Computed values

According to MACE-MPA-0 (machine-learned potential), ZrWN2 in P-6 has an E_form of -0.8 eV per atom.
According to PBE0, Al2AsSb in Aem2 has a calculated band gap of 2.3 eV.
At the HSE06 level, Co6AgAl2 in Fmmm (remark: doubtful: it relaxed to a cell whose proportions differ from the given one's by over 8%) shows a density of states within about 0.2 eV of the Fermi energy of 0.169 states/eV per atom, an electron spin polarization in an energy window around E_F of 44.42 % and a largest local magnetic moment (spin contribution) of 2.165 Bohr magnetons.
According to PBEsol, Pb3Hg3SeTe5 in Cm has an E_form of -0.2 eV per atom.
At the HSE06 level, M-type LuTaO4 in C2/c (+2% biaxial strain in the (100) plane) (remark: doubtful) shows an average electron effective mass of 1.37 mₑ.
According to HSE06, KCuC2 in P4/mmm has a crystallographic density D_x of 2.265 g/cm³, a mean NN distance of 1.866 angstrom, a lattice parameter along the a axis of 4.328 angstrom, a unit-cell parameter c of 4.956 angstrom and a mean distance between the potassium site and the 8 closest atoms of 3.123 angstrom.
At the evGW@r2SCAN level, ScAgSe2 in P212121 shows a calculated E_g^dir of 2.244 eV.
At the CAM-B3LYP level, CuAs2O6 in P-1 (uniaxial strain ∥ [010]: -0.8%) shows a calculated band gap of 7.2 eV.
According to r²SCAN, MgCdHgS3 in C2221 has a volume per atom of 25 Å3/atom.
According to LDA, Ta2NbMo3 in I4/mmm (67% unlike-species pairs, I4/mmm ordering) (remark: doubtful: it includes the strain energy of another functional's geometry) has a ΔE relative to the P4/mmm configuration of 1.423 meV atom⁻¹.
According to WC, ZrO2 in P42/nmc has an average electron effective mass of 0.76 mₑ.
According to PBEsol, ZrRuSi in P-62m has a density of states within about 0.2 eV of the Fermi energy of 0.450 states/eV per atom.
According to HLE17, SiH4 in I-43m has an energy at which optical absorption first reaches 10 per micrometre of 8.822 eV, a reflectivity R(λ = 589 nm) of 3.069 %, a refractive index n (λ = 589 nm) of 1.425, an extinction coefficient at 589 nm of 0.000, a refractive index n (λ = 193 nm) of 1.608 and an extinction coefficient at 193 nm of 0.000.
At the r2SCAN+D3(BJ)+SOC level, FeNiSe in P-3m1 shows a total magnetic moment per atom of 1.2 μB/atom.
According to MACE-MPA-0 (machine-learned potential), Pd6Au5Ag in P2/m (remark: without LO-TO splitting) has a top zone-centre optical mode of 168 cm^-1.
At the PBE0 level, Tb2O2Se in I4/mmm shows a total magnetic moment per atom of 2.4 μB/atom.
According to PET-OMat-S (machine-learned potential), Ba6MgCu in I4/mmm has an elastic tensor component C44 of 7.61 GPa, a polycrystalline Poisson's ratio ν (Hill average) of 0.230, a polycrystalline longitudinal sound velocity of 2.300 km s⁻¹, a transverse sound velocity v_t of the polycrystalline aggregate of 1.363 km s⁻¹ and a Debye temperature derived from elastic moduli of 122.0 K.
According to HSE06, RuCoNiCu2Al5 in Amm2 (uniaxial strain ∥ [001]: -1.2%) has a calculated band gap of 0.0 eV.
According to LAK, La2TiZnAs2O2 in P-4m2 has a density of states within about 0.2 eV of the Fermi energy of 0.456 states/eV per atom.
At the MACE-MPA-0 (machine-learned potential) level, ScHf3C2Te2 in P3m1 shows a lowest ω_opt(Γ) (< 0 if imaginary) of 62.53 cm^-1.
According to r²SCAN, Co4ZnAl3 in P4/mmm (with the lattice vectors of Co4ZnGa3) has an elastic tensor component C33 of 306.0 GPa, an elastic tensor component C44 of 151.2 GPa, a polycrystalline Poisson's ratio ν (Hill average) of 0.219, a polycrystalline longitudinal sound velocity of 7.108 km s⁻¹, a transverse sound velocity v_t of the polycrystalline aggregate of 4.265 km s⁻¹ and a Debye temperature derived from elastic moduli of 623.0 K.
According to optB88-vdW, C6H8I4Hg2N2 in P-1 (remark: doubtful: it includes the strain energy of another functional's geometry) has an E_form of -0.2 eV per atom.
According to PBEsol, In6AlN3As4 in R3m has a density of states within about 0.4 eV of the Fermi energy of 0.339 states/eV per atom.
According to rev-vdW-DF2, WSe3 in Pm-3m has a density of states within about 0.2 eV of the Fermi energy of 0.713 states/eV per atom, an average band velocity magnitude at E_F of 5.743 10⁵ m/s and an E − E(P4/mbm) of 193.7 meV atom⁻¹.
According to optPBE-vdW, Na2PtS2 in Immm (remark: doubtful) has an average electron effective mass of 0.42 mₑ.
At the r2SCANh level, C5H10N2S2 in C2/c shows a calculated E_g^dir of 4.508 eV.
At the PET-OMat-S (machine-learned potential) level, W2TiVO8 in Cmmm (remark: not the ground state; doubtful: it relaxed to a cell whose proportions differ from the given one's by over 8%) shows an incompressibility of 196 GPa.
At the SOGGA level, PdAl6 in P4/mmm shows a volume per atom of 17 Å3/atom.
At the r2SCAN+D3(BJ) level, ZrSi3S8 in P2/m shows a volume per atom of 19 Å3/atom.
At the WC level, CrO in P42/mmc (-0.8% (001) biaxial strain) shows a total magnetic moment per atom of 0.0 μB/atom.
According to GAM, NaMnO2 in P2/c (remark: doubtful: it includes the strain energy of another functional's geometry) has an E_form of -1.5 eV per atom.
At the PBEsol level, NpCr2Ge2 in I4/mmm shows an E_form of 0.0 eV per atom.